compound; symmetry; method; remark; E_mix (ref. Mg₂Cd₃Se₅ and Mg₂Cd₃S₅, both Cm) [meV/atom]
Mg2Cd3SeS4; Cm; HSE06; doubtful: it includes the strain energy of another functional's geometry; 10.45